[HSE06+D3(BJ)] orthorhombic BiAs3S6 in Pmc21 (remark: doubtful: it includes the strain energy of another functional's geometry): As2S3–Bi2S3 mixing energy (Pnma endmembers as reference) = 22.19 meV atom⁻¹